{"formula": "Bi4O7", "sg": "P-1", "xc": "r²SCAN+rVV10", "largest acousto-optic figure of merit for longitudinal sound [10⁻¹⁵ s³/kg]": 21.79, "largest Brillouin figure n⁷p²/ρv [10⁻⁹ m² s/kg]": 244, "change of the mean refractive index with pressure [10⁻³ per GPa]": 4.12, "largest stress-optic coefficient [per TPa]": 18.14}
{"formula": "Sc3In3Se7", "sg": "P2_1/m", "case": "temperature: 300, mass of: Sc, mass: 114.8", "xc": "Boltzmann equation in PET-MAD, on a structure that the potential relaxed and DFT didn't, with Sc's mass set to 114.8", "mean lattice thermal conductivity at 300 K by the Boltzmann equation in a learned potential, with one element's mass changed [W/(m K)]": 0.91, "lattice thermal conductivity in its best direction at 300 K by the Boltzmann equation in a learned potential, with one element's mass changed [W/(m K)]": 1.51, "lattice thermal conductivity in its worst direction at 300 K by the Boltzmann equation in a learned potential, with one element's mass changed [W/(m K)]": 0.50, "ratio of the best direction's lattice thermal conductivity to the worst's at 300 K by the Boltzmann equation in a learned potential, with one element's mass changed": 3.02, "mean lattice thermal conductivity with one isotope of each element at 300 K by the Boltzmann equation in a learned potential, with one element's mass changed [W/(m K)]": 0.92, "mean width of the phonons, as a share of their frequency, at 300 K by the Boltzmann equation in a learned potential, with one element's mass changed [%]": 2.70}